Relaxed structures from a DFT study of the 180° domain wall on (010) in polar orthorhombic (Pca21) Zr0.875Ti0.125O2

They can include metastable forms and reference structures, such as a clean host or a free molecule. Learned potentials proposed many of the starting structures, and made any amorphous part.

The alloy with the wall at one place (112 O, 7 Ti and 49 Zr atoms), relaxed in r2SCAN+rVV10:
168
Lattice="5.051 5.2553 -0.0058 -5.051 5.2553 0.0041 -0.0336 -0.0057 35.0484" pbc="T T T"
O -1.196 6.609 0.147
O -1.191 1.372 0.217
O -3.704 6.508 0.225
O 1.339 6.501 0.207
Zr 0.109 2.779 1.149
Zr 0.093 8.04 1.145
Zr -2.416 5.08 1.158
Zr 2.648 5.087 1.17
O -3.09 3.314 2.136
O -0.534 4.575 2.11
O -0.502 9.869 2.07
O 2.034 3.271 2.261
O -0.564 1.96 2.871
O 1.953 5.949 2.858
O -3.01 5.968 2.898
O -0.631 7.225 2.874
Zr 0.132 0.175 3.825
Ti -2.375 7.677 3.795
Zr 2.645 7.718 3.849
Zr 0.104 5.416 3.851
O -1.214 9.04 4.741
O -3.694 4.049 4.816
O 1.353 4.051 4.822
O -1.153 3.845 4.869
O -3.627 6.725 5.133
O -1.129 1.187 5.2
O -1.151 6.466 5.204
O 1.376 6.672 5.197
Zr 0.139 2.771 6.181
Zr -2.427 5.108 6.183
Zr 2.601 5.073 6.163
Zr 0.062 8.03 6.156
O -3.124 3.318 7.139
O 1.958 3.289 7.147
O -0.625 9.78 7.141
O -0.558 4.584 7.299
O -0.656 1.906 7.844
O -3.204 5.958 7.833
O 1.823 5.898 7.876
O -0.576 7.135 7.881
Ti 0.11 5.454 8.808
Zr 2.574 7.722 8.847
Zr 0.048 0.155 8.855
Zr -2.439 7.691 8.859
O -1.215 3.808 9.848
O -3.736 4.041 9.815
O 1.278 4.076 9.829
O -1.219 9.072 9.836
O -1.145 6.39 10.129
O 1.351 1.424 10.23
O 3.847 6.456 10.208
O 1.32 6.664 10.192
Zr 0.032 2.795 11.193
Zr -2.447 5.088 11.184
Zr 2.55 5.102 11.189
Zr 0.055 8.028 11.188
O -0.633 9.837 12.129
O -3.2 3.337 12.181
O -0.636 4.553 12.187
O 1.889 3.311 12.317
O 1.802 5.982 12.842
O -0.709 1.922 12.882
O -3.148 5.982 12.896
O -0.779 7.198 12.863
Ti -2.461 7.64 13.78
Zr -0.021 0.172 13.861
Zr 0.03 5.423 13.907
Zr 2.53 7.711 13.887
O -1.236 3.835 14.834
O -3.799 4.068 14.834
O -1.335 9.06 14.756
O 1.293 4.183 14.974
O 1.306 1.504 15.125
O -1.27 6.487 15.206
O 1.255 6.721 15.217
O 3.756 6.417 15.273
Zr -0.063 8.069 16.144
Zr 0.075 2.821 16.183
Zr -2.524 5.109 16.168
Ti 2.55 5.063 16.2
O 4.314 4.614 17.092
O 1.937 3.357 17.151
O -0.701 4.584 17.163
O 1.796 8.616 17.182
O 1.921 5.916 17.757
O -0.619 2.001 17.933
O -3.22 5.972 17.874
O -0.649 7.215 17.911
Zr -0.019 0.175 18.836
Zr 0.011 5.42 18.848
Zr 2.53 7.732 18.824
Zr -2.519 7.719 18.878
O 1.237 3.89 19.804
O -1.297 4.006 19.813
O 3.765 4.003 19.813
O 1.222 9.159 19.874
O 3.794 6.504 20.234
O 1.284 6.621 20.187
O 1.268 1.36 20.262
O -1.244 6.505 20.256
Zr -0.03 2.788 21.188
Zr -2.55 5.093 21.203
Zr 2.515 5.083 21.192
Zr -0.022 8.042 21.205
O -1.923 8.517 22.126
O -1.909 3.289 22.151
O 0.652 4.558 22.161
O 0.584 9.848 22.32
O 0.578 1.908 22.937
O -1.866 5.92 22.911
O 3.239 5.899 22.924
O 0.679 7.174 22.89
Ti -0.087 0.214 23.831
Zr -0.01 5.405 23.89
Zr -2.568 7.695 23.869
Zr 2.511 7.716 23.899
O 3.836 4.086 24.791
O 1.263 3.821 24.851
O -1.268 4.022 24.851
O 1.265 9.06 24.929
O -1.277 1.403 25.234
O -3.863 6.395 25.19
O 1.243 6.444 25.244
O -1.297 6.663 25.235
Zr 0.007 2.757 26.226
Zr -2.555 5.086 26.193
Zr 2.567 5.089 26.218
Zr -0.018 8.037 26.221
O -1.88 8.529 27.141
O -1.823 3.317 27.197
O 0.708 4.526 27.207
O -4.409 4.578 27.334
O -1.79 5.939 27.872
O 3.315 5.912 27.916
O 0.742 7.173 27.898
O 0.674 1.858 27.953
Ti 0.044 0.163 28.878
Zr 0.009 5.412 28.893
Zr -2.508 7.664 28.89
Zr 2.57 7.713 28.889
O -3.741 3.874 29.843
O 3.873 4.064 29.771
O 1.287 3.816 29.852
O -1.274 4.08 29.909
O -1.201 1.383 30.227
O -3.748 6.36 30.243
O -1.25 6.66 30.244
O 1.298 6.475 30.251
Zr -0.002 2.792 31.203
Ti -2.555 5.046 31.193
Zr 2.588 5.077 31.157
Zr 0.05 8.064 31.16
O -1.913 3.323 32.121
O -1.815 8.569 32.144
O -4.306 4.598 32.153
O 0.722 4.557 32.184
O -1.92 5.88 32.779
O 3.21 5.93 32.899
O 0.637 7.206 32.928
O 0.639 1.976 32.951
Zr -2.508 7.691 33.835
Zr 0.027 0.15 33.872
Zr 0.021 5.395 33.861
Zr 2.529 7.703 33.854
O -1.182 3.875 34.808
O -3.71 3.986 34.83
O -1.187 9.121 34.817
O 1.358 3.974 34.879

The alloy with the wall at one place (112 O, 7 Ti and 49 Zr atoms), relaxed in r2SCAN+rVV10:
168
Lattice="5.051 5.2553 0.0036 -5.051 5.2553 -0.0054 0.0318 -0.0057 35.0522" pbc="T T T"
O -1.258 1.367 0.174
O -3.776 6.511 0.214
O 1.278 6.505 0.222
O -1.241 6.624 0.223
Zr 0.04 2.797 1.153
Zr -2.482 5.085 1.165
Zr 2.569 5.099 1.175
Zr 0.066 8.042 1.186
O -3.09 3.261 2.098
O 1.929 3.296 2.121
O -0.621 4.56 2.143
O -0.56 9.854 2.294
O -0.566 1.9 2.891
O -3.209 5.903 2.904
O 1.887 5.924 2.886
O -0.634 7.192 2.885
Ti 0.109 0.218 3.799
Zr 2.59 7.691 3.849
Zr 0.04 5.41 3.869
Zr -2.478 7.728 3.866
O -1.237 3.825 4.823
O 1.301 4.033 4.826
O -3.812 4.08 4.759
O -1.235 9.066 4.905
O 1.304 1.402 5.192
O -1.22 6.448 5.226
O 3.892 6.395 5.155
O 1.324 6.667 5.223
Zr 0.037 2.762 6.191
Zr -2.546 5.087 6.162
Zr 2.587 5.088 6.195
Zr 0.028 8.039 6.203
O 1.887 8.542 7.12
O 1.877 3.298 7.158
O -0.7 4.526 7.176
O -0.6 9.837 7.322
O -0.648 1.885 7.897
O -3.299 5.911 7.882
O 1.814 5.933 7.871
O -0.717 7.161 7.893
Ti 0.051 0.183 8.848
Zr 2.542 7.697 8.84
Zr -0.043 5.402 8.87
Zr -2.553 7.675 8.884
O -1.31 3.846 9.835
O 1.242 4.005 9.803
O -3.811 4.132 9.817
O -1.262 9.075 9.821
O 1.25 1.357 10.228
O 3.83 6.413 10.153
O 1.266 6.666 10.209
O -1.319 6.415 10.281
Zr 2.539 5.07 11.133
Zr -0.024 2.777 11.152
Ti -2.542 5.069 11.165
Zr 0.018 8.078 11.158
O 1.835 3.306 12.135
O -3.126 3.355 12.07
O -0.718 4.596 12.115
O 4.351 4.557 12.185
O -3.127 5.889 12.761
O -0.643 1.938 12.892
O 1.874 5.935 12.878
O -0.604 7.244 12.928
Zr -0.006 5.409 13.819
Zr -2.509 7.701 13.807
Zr 2.528 7.708 13.826
Zr -0.005 0.146 13.86
O 1.242 3.869 14.793
O -1.288 3.982 14.795
O 1.236 9.131 14.779
O 3.747 3.977 14.863
O 1.284 1.352 15.17
O -1.256 6.497 15.242
O 3.796 6.504 15.235
O 1.28 6.625 15.237
Zr -0.005 2.786 16.163
Zr -2.544 5.073 16.173
Zr 2.485 5.085 16.196
Zr -0.021 8.025 16.175
O 0.592 4.606 17.112
O 0.614 9.835 17.115
O -1.871 3.313 17.157
O 3.1 3.263 17.288
O 0.714 1.973 17.901
O 3.183 5.94 17.893
O -1.952 5.966 17.918
O 0.658 7.206 17.893
Ti -2.597 7.66 18.812
Zr -0.009 0.149 18.871
Zr -0.051 5.433 18.851
Zr 2.509 7.712 18.876
O 1.287 3.789 19.823
O -1.266 4.049 19.84
O 3.781 4.046 19.849
O 1.25 9.097 19.827
O -1.341 6.727 20.147
O -1.278 1.404 20.224
O 1.213 6.445 20.241
O -3.805 6.463 20.203
Zr 0.014 2.768 21.199
Zr -2.529 5.102 21.207
Zr 2.525 5.069 21.185
Zr -0.036 8.031 21.181
O -1.864 3.278 22.135
O -1.834 8.576 22.198
O 0.716 9.777 22.201
O 0.648 4.566 22.295
O 0.757 1.884 22.862
O -1.716 5.917 22.889
O 3.256 5.928 22.875
O 0.643 7.132 22.907
Ti -0.004 5.442 23.818
Zr 2.516 7.699 23.845
Zr 0.005 0.142 23.889
Zr -2.492 7.702 23.898
O -1.18 4.095 24.774
O 1.302 3.812 24.854
O 3.808 4.028 24.929
O 1.295 9.064 24.866
O -1.274 1.431 25.217
O -3.779 6.444 25.223
O 1.228 6.391 25.16
O -1.246 6.663 25.251
Zr 0.037 2.801 26.182
Zr -2.46 5.087 26.203
Zr 2.512 5.105 26.218
Zr 0.042 8.017 26.236
O -1.77 3.333 27.175
O -4.318 4.545 27.195
O 0.704 4.569 27.18
O -1.799 8.558 27.371
O 0.844 1.951 27.898
O -1.804 5.975 27.916
O 3.319 5.967 27.874
O 0.819 7.151 27.885
Ti -2.534 7.625 28.788
Zr 0.052 0.156 28.908
Zr 0.11 5.428 28.915
Zr 2.621 7.708 28.912
O 1.431 3.802 29.792
O -1.163 4.063 29.847
O 1.321 9.078 29.849
O 3.857 4.199 30.03
O -1.219 6.759 30.149
O -1.168 1.468 30.232
O -3.701 6.471 30.221
O 1.387 6.419 30.304
Zr 0.148 2.801 31.171
Zr -2.442 5.101 31.19
Ti 2.592 5.06 31.227
Zr 0.015 8.077 31.209
O 0.82 4.607 32.126
O -1.726 3.339 32.185
O 3.222 3.367 32.206
O -4.252 4.577 32.193
O 3.227 5.91 32.801
O 0.744 1.952 32.936
O -1.744 5.97 32.888
O 0.703 7.251 32.959
Zr 2.605 7.722 33.847
Zr 0.084 0.16 33.873
Zr 0.102 5.421 33.862
Zr -2.434 7.715 33.904
O -1.179 3.892 34.829
O -3.703 4.006 34.839
O 1.351 4 34.838
O -1.165 9.156 34.901

The alloy with the wall at one place (112 O, 7 Ti and 49 Zr atoms), relaxed in r2SCAN+rVV10:
168
Lattice="5.051 5.2553 0 -5.051 5.2553 0 0.0629 -0.0115 35.0522" pbc="T T T"
O -1.244 1.366 0.177
O -3.762 6.509 0.223
O 1.292 6.503 0.226
O -1.227 6.623 0.227
Zr 0.054 2.796 1.157
Zr -2.467 5.084 1.17
Zr 2.584 5.098 1.178
Zr 0.081 8.042 1.188
O -3.068 3.256 2.099
O 1.95 3.292 2.12
O -0.599 4.56 2.144
O -0.536 9.856 2.284
O -0.545 1.896 2.899
O -3.186 5.901 2.91
O 1.91 5.921 2.89
O -0.614 7.191 2.89
Ti 0.116 0.21 3.808
Zr 0.057 5.411 3.872
Zr -2.465 7.722 3.873
Zr 2.609 7.691 3.851
O -1.213 3.834 4.819
O 1.32 4.022 4.822
O -3.785 4.073 4.751
O -1.205 9.092 4.88
O 1.319 1.389 5.2
O 3.907 6.412 5.167
O -1.202 6.465 5.233
O 1.339 6.655 5.228
Zr 0.064 2.764 6.193
Zr -2.516 5.084 6.163
Zr 2.609 5.085 6.19
Zr 0.057 8.055 6.186
O -3.094 3.26 7.077
O 1.946 3.28 7.131
O -0.631 4.544 7.159
O -0.532 9.865 7.267
O -0.571 1.901 7.941
O -3.235 5.891 7.905
O 1.889 5.921 7.9
O -0.652 7.189 7.904
Zr 2.555 7.717 8.844
Ti 0.021 0.167 8.856
Zr -0.003 5.425 8.865
Zr -2.539 7.634 8.878
O 3.801 4.02 9.749
O 1.244 9.212 9.725
O 1.238 3.84 9.777
O -1.313 4.023 9.822
O 3.828 6.469 10.171
O 1.282 6.654 10.222
O -3.775 6.54 10.273
O -1.284 6.466 10.259
Zr -0.047 2.772 11.13
Ti -2.55 5.071 11.134
Zr 2.516 5.069 11.105
Zr 0.011 8.114 11.11
O -1.977 3.331 12.045
O 3.188 3.323 12.119
O -4.356 4.6 12.1
O 0.642 4.558 12.104
O -2.001 5.882 12.745
O 3.127 5.938 12.845
O 0.545 1.974 12.897
O 0.561 7.207 12.866
Zr -0.077 0.146 13.813
Zr -0.074 5.404 13.785
Zr -2.618 7.708 13.789
Zr 2.446 7.725 13.796
O 1.189 3.837 14.795
O -1.348 4.029 14.774
O 1.175 9.086 14.808
O 3.697 4.026 14.858
O -1.362 6.657 15.148
O 1.177 1.199 15.187
O 1.177 6.463 15.184
O 3.7 6.668 15.191
Zr -0.056 2.773 16.166
Zr -2.596 5.087 16.163
Zr 2.444 5.105 16.185
Zr -0.077 8.019 16.17
O 0.595 4.582 17.125
O 0.619 9.802 17.144
O -1.869 3.34 17.169
O 3.104 3.284 17.297
O 3.21 5.962 17.85
O 0.683 7.18 17.845
O 0.728 1.961 17.882
O -1.923 5.99 17.869
Zr -0.068 5.429 18.836
Ti -2.61 7.672 18.808
Zr -0.022 0.146 18.868
Zr 2.494 7.717 18.86
O 1.275 3.78 19.822
O -1.28 4.058 19.84
O 1.235 9.085 19.827
O 3.767 4.057 19.853
O -1.36 6.737 20.127
O -1.298 1.413 20.213
O 1.194 6.438 20.224
O -3.82 6.455 20.201
Zr 0 2.764 21.196
Zr -2.542 5.102 21.205
Zr 2.508 5.074 21.185
Zr -0.052 8.027 21.179
O -1.868 3.281 22.136
O 3.21 3.324 22.203
O 0.711 9.772 22.2
O 0.642 4.563 22.294
O 0.756 1.88 22.855
O -1.715 5.921 22.88
O 3.255 5.93 22.865
O 0.645 7.129 22.899
Ti -0.007 5.441 23.816
Zr 2.511 7.7 23.839
Zr 0.001 0.141 23.887
Zr -2.497 7.702 23.901
O -1.183 4.097 24.773
O 1.299 3.811 24.853
O 3.804 4.029 24.929
O 1.291 9.062 24.863
O -1.277 1.433 25.214
O -3.783 6.443 25.225
O 1.224 6.39 25.157
O -1.249 6.664 25.247
Zr 0.035 2.8 26.182
Zr -2.463 5.088 26.204
Zr 2.509 5.106 26.218
Zr 0.039 8.016 26.237
O -1.77 3.333 27.175
O -4.318 4.543 27.195
O 0.705 4.567 27.181
O -1.8 8.557 27.375
O 0.849 1.949 27.896
O -1.799 5.974 27.916
O 3.324 5.966 27.869
O 0.824 7.148 27.882
Ti -2.531 7.624 28.793
Zr 0.056 0.155 28.909
Zr 0.114 5.427 28.916
Zr 2.625 7.707 28.909
O 1.437 3.8 29.792
O -1.157 4.062 29.849
O 1.326 9.076 29.847
O 3.863 4.198 30.031
O -1.162 1.467 30.232
O -3.695 6.469 30.227
O -1.212 6.758 30.15
O 1.394 6.418 30.305
Zr 0.154 2.799 31.173
Zr -2.436 5.1 31.192
Ti 2.6 5.059 31.23
Zr 0.022 8.075 31.213
O 0.828 4.606 32.128
O -1.72 3.336 32.186
O 3.23 3.365 32.208
O -4.245 4.575 32.196
O 3.236 5.907 32.8
O 0.755 1.951 32.938
O -1.734 5.967 32.89
O 0.714 7.25 32.962
Zr 2.617 7.721 33.847
Zr 0.096 0.159 33.877
Zr 0.114 5.42 33.866
Zr -2.422 7.714 33.913
O -1.134 3.884 34.832
O -3.658 3.999 34.843
O 1.395 3.993 34.841
O -1.121 9.148 34.907

The alloy with the wall at one place (112 O, 7 Ti and 49 Zr atoms), relaxed in r2SCAN+rVV10:
168
Lattice="5.051 5.2553 0 -5.051 5.2553 0 0.0629 -0.0115 35.0522" pbc="T T T"
O -1.188 1.367 0.167
O -3.707 6.511 0.213
O 1.347 6.506 0.215
O -1.171 6.624 0.216
Zr 0.11 2.798 1.147
Zr -2.411 5.086 1.158
Zr 2.639 5.099 1.168
Zr 0.136 8.043 1.179
O -3.018 3.261 2.091
O 2.001 3.296 2.114
O -0.549 4.561 2.137
O -0.488 9.853 2.285
O -0.492 1.901 2.883
O -3.134 5.905 2.896
O 1.962 5.925 2.875
O -0.559 7.192 2.878
Ti 0.187 0.218 3.792
Zr 2.667 7.691 3.837
Zr 0.118 5.41 3.862
Zr -2.401 7.729 3.865
O -1.159 3.824 4.817
O 1.38 4.035 4.821
O -3.734 4.082 4.753
O -1.156 9.062 4.909
O -1.08 1.137 5.142
O -1.141 6.446 5.218
O -3.668 6.659 5.186
O 1.403 6.669 5.215
Zr 0.117 2.762 6.184
Zr -2.466 5.087 6.156
Zr 2.669 5.089 6.19
Zr 0.108 8.037 6.199
O -3.087 3.289 7.113
O 1.951 3.301 7.159
O -0.626 4.524 7.175
O -0.523 9.834 7.32
O -0.57 1.883 7.884
O -3.22 5.914 7.873
O 1.894 5.934 7.858
O -0.636 7.158 7.886
Ti 0.144 0.184 8.842
Zr 2.632 7.697 8.828
Zr 0.046 5.397 8.865
Zr -2.464 7.677 8.886
O -1.22 3.836 9.84
O 1.332 4.014 9.817
O -3.723 4.14 9.818
O -1.18 9.061 9.838
O 3.921 6.401 10.137
O 1.338 1.374 10.22
O 1.359 6.672 10.198
O -1.23 6.4 10.27
Zr 2.63 5.076 11.137
Zr 0.062 2.776 11.154
Ti -2.455 5.071 11.173
Zr 0.108 8.07 11.156
O -3.074 3.369 12.093
O -0.679 4.576 12.149
O 1.869 3.342 12.193
O -0.637 9.792 12.194
O -3.058 5.912 12.739
O -0.579 1.913 12.864
O 1.95 5.958 12.856
O -0.527 7.209 12.894
Zr 0.122 0.142 13.842
Zr 0.127 5.39 13.821
Zr -2.374 7.716 13.817
Zr 2.638 7.729 13.828
O -1.121 3.823 14.836
O -3.644 4.034 14.806
O -1.132 9.087 14.839
O 1.411 4.029 14.892
O -1.123 1.216 15.219
O -1.117 6.451 15.211
O -3.632 6.658 15.179
O 1.41 6.665 15.227
Zr 0.139 2.772 16.198
Zr -2.386 5.087 16.196
Zr 2.671 5.097 16.213
Zr 0.124 8.027 16.208
O -0.481 9.866 17.122
O -3.064 3.317 17.173
O -0.516 4.57 17.152
O 2.039 3.271 17.301
O -0.576 1.944 17.91
O 1.939 5.944 17.913
O -3.029 5.988 17.933
O -0.63 7.233 17.933
Zr 0.116 0.162 18.879
Zr 0.069 5.44 18.884
Ti -2.449 7.678 18.864
Zr 2.626 7.702 18.895
O 1.335 3.851 19.847
O -1.193 4.007 19.82
O 3.818 3.952 19.759
O 1.325 9.133 19.814
O 1.386 1.398 20.199
O -1.202 6.532 20.235
O 3.902 6.48 20.262
O 1.35 6.603 20.274
Zr 0.077 2.785 21.2
Zr 2.596 5.05 21.173
Zr -2.453 5.09 21.201
Zr 0.038 8.038 21.173
O -1.847 3.253 22.106
O -4.332 4.563 22.15
O -1.809 8.551 22.164
O 0.667 4.593 22.279
O 0.768 1.905 22.882
O -1.724 5.886 22.932
O 3.259 5.904 22.899
O 0.641 7.155 22.931
Ti 0.031 5.448 23.824
Zr 2.561 7.687 23.842
Zr 0.049 0.147 23.885
Zr -2.443 7.698 23.899
O 1.351 3.821 24.841
O -1.131 4.08 24.769
O 1.343 9.074 24.843
O 3.857 4.018 24.916
O -1.221 1.424 25.219
O 1.28 6.399 25.162
O -3.728 6.452 25.228
O -1.194 6.657 25.255
Zr 0.091 2.803 26.174
Zr -2.411 5.085 26.196
Zr 2.565 5.101 26.212
Zr 0.095 8.018 26.228
O -1.722 3.33 27.166
O -4.271 4.546 27.182
O 0.755 4.57 27.172
O -1.751 8.554 27.364
O 0.894 1.952 27.894
O -1.757 5.97 27.913
O 3.369 5.962 27.867
O 0.869 7.153 27.881
Ti -2.481 7.622 28.786
Zr 0.108 0.156 28.902
Zr 0.167 5.428 28.91
Zr 2.677 7.706 28.903
O 1.49 3.802 29.784
O -1.104 4.061 29.84
O 1.379 9.079 29.837
O 3.916 4.197 30.022
O -1.161 6.758 30.143
O -1.11 1.466 30.227
O -3.643 6.471 30.22
O 1.445 6.42 30.298
Zr 0.208 2.801 31.164
Zr -2.382 5.102 31.183
Ti 2.654 5.061 31.221
Zr 0.075 8.076 31.203
O 0.882 4.606 32.118
O -1.666 3.338 32.177
O 3.285 3.367 32.199
O -4.191 4.577 32.185
O 3.29 5.909 32.791
O 0.809 1.953 32.929
O -1.68 5.969 32.881
O 0.768 7.252 32.952
Zr 2.671 7.722 33.837
Zr 0.151 0.161 33.867
Zr 0.169 5.422 33.856
Zr -2.367 7.715 33.903
O -1.079 3.886 34.822
O -3.603 4.001 34.832
O 1.451 3.995 34.831
O -1.065 9.15 34.9

The alloy with the wall at one place (112 O, 7 Ti and 49 Zr atoms), relaxed in r2SCAN+rVV10:
168
Lattice="5.051 5.2553 0 -5.051 5.2553 0 0.0629 -0.0115 35.0522" pbc="T T T"
O -1.201 1.369 0.169
O -3.718 6.512 0.212
O 1.335 6.507 0.215
O -1.184 6.627 0.218
Zr 0.1 2.799 1.144
Zr -2.422 5.086 1.155
Zr 2.628 5.099 1.165
Zr 0.126 8.044 1.177
O -3.026 3.261 2.09
O 1.993 3.297 2.114
O -0.557 4.562 2.136
O -0.495 9.854 2.284
O -0.495 1.901 2.883
O -3.14 5.905 2.896
O 1.958 5.925 2.875
O -0.563 7.192 2.878
Ti 0.184 0.218 3.789
Zr 2.664 7.692 3.835
Zr 0.116 5.409 3.86
Zr -2.402 7.729 3.863
O -1.16 3.824 4.816
O 1.38 4.035 4.821
O -3.734 4.08 4.752
O -1.157 9.061 4.908
O -1.079 1.138 5.142
O -1.14 6.446 5.218
O -3.667 6.658 5.186
O 1.404 6.667 5.215
Zr 0.119 2.762 6.182
Zr -2.464 5.085 6.153
Zr 2.671 5.088 6.187
Zr 0.111 8.037 6.197
O -3.082 3.286 7.112
O 1.956 3.3 7.159
O -0.621 4.523 7.175
O -0.517 9.833 7.32
O -0.561 1.881 7.882
O -3.212 5.913 7.873
O 1.903 5.933 7.857
O -0.627 7.155 7.885
Ti 0.156 0.183 8.838
Zr 2.645 7.697 8.825
Zr 0.059 5.394 8.862
Zr -2.452 7.677 8.883
O -1.207 3.833 9.841
O 1.346 4.013 9.818
O -3.709 4.14 9.817
O -1.166 9.056 9.839
O 3.937 6.398 10.135
O -3.696 6.629 10.219
O 1.374 6.671 10.197
O -1.215 6.395 10.269
Zr 2.648 5.074 11.135
Zr 0.079 2.774 11.153
Ti -2.439 5.07 11.169
Zr 0.125 8.067 11.154
O -3.061 3.369 12.096
O 1.883 3.343 12.2
O -0.665 4.569 12.155
O -0.622 9.786 12.197
O -3.037 5.911 12.735
O -0.557 1.905 12.859
O 1.973 5.958 12.851
O -0.506 7.201 12.889
Zr 0.155 0.136 13.837
Zr 0.158 5.385 13.817
Zr -2.342 7.717 13.815
Zr 2.67 7.73 13.823
O -1.085 3.81 14.847
O -3.611 4.037 14.817
O -1.096 9.077 14.843
O 1.443 4.037 14.905
O -1.086 1.204 15.213
O -1.081 6.437 15.21
O -3.598 6.663 15.171
O 1.445 6.675 15.217
Zr 0.173 2.763 16.199
Zr -2.354 5.085 16.203
Zr 2.704 5.106 16.216
Zr 0.155 8.018 16.21
O -0.487 9.841 17.149
O -3.076 3.333 17.21
O -0.524 4.536 17.198
O 2.051 3.28 17.326
O -0.571 1.921 17.884
O -3.022 5.988 17.906
O 1.942 5.967 17.882
O -0.627 7.202 17.915
Ti -2.344 7.688 18.839
Zr 0.173 0.16 18.869
Zr 0.139 5.407 18.904
Zr 2.682 7.713 18.901
O -1.161 9.03 19.792
O -1.106 3.835 19.911
O -3.649 4.04 19.87
O 1.408 4.04 19.861
O -3.58 6.709 20.172
O 1.424 6.657 20.25
O -1.08 1.183 20.25
O -1.104 6.464 20.265
Zr 0.2 2.769 21.22
Zr -2.374 5.096 21.229
Zr 2.659 5.058 21.216
Zr 0.118 8.023 21.207
O -3.029 3.289 22.165
O 2.062 3.251 22.159
O -0.534 9.781 22.193
O -0.447 4.604 22.289
O -0.556 1.915 22.912
O -3.099 5.927 22.917
O 1.923 5.878 22.955
O -0.485 7.131 22.976
Zr 0.11 0.159 23.917
Ti 0.103 5.441 23.862
Zr -2.391 7.696 23.916
Zr 2.621 7.678 23.887
O 1.33 3.904 24.779
O -1.145 4.038 24.785
O 1.354 9.117 24.832
O 3.865 3.971 24.904
O -1.12 6.481 25.25
O -1.151 1.256 25.266
O -3.663 6.631 25.269
O 1.358 6.593 25.263
Zr 0.095 2.836 26.168
Zr -2.414 5.069 26.2
Zr 2.583 5.094 26.212
Zr 0.103 8.022 26.23
O 0.718 4.6 27.148
O -1.763 3.3 27.152
O -4.323 4.575 27.156
O -1.814 8.527 27.325
O 0.826 1.977 27.927
O 3.296 5.937 27.91
O -1.818 5.958 27.936
O 0.794 7.194 27.941
Ti -2.517 7.616 28.785
Zr 0.083 0.162 28.908
Zr 0.147 5.436 28.916
Zr 2.651 7.701 28.916
O 1.47 3.817 29.784
O -1.122 4.053 29.834
O 1.363 9.094 29.835
O 3.895 4.183 30.01
O -1.135 1.452 30.246
O -3.665 6.48 30.227
O -1.184 6.747 30.155
O 1.423 6.428 30.314
Zr 0.189 2.806 31.166
Zr -2.399 5.105 31.181
Ti 2.64 5.062 31.218
Zr 0.058 8.077 31.2
O 0.862 4.609 32.118
O -1.687 3.34 32.174
O 3.265 3.37 32.195
O -4.214 4.58 32.181
O 3.268 5.908 32.797
O 0.789 1.958 32.931
O -1.701 5.967 32.886
O 0.746 7.258 32.956
Zr 2.656 7.721 33.837
Zr 0.137 0.163 33.866
Zr 0.155 5.425 33.855
Zr -2.38 7.716 33.902
O -1.092 3.886 34.82
O -3.616 4.003 34.831
O 1.437 3.997 34.831
O -1.078 9.151 34.898
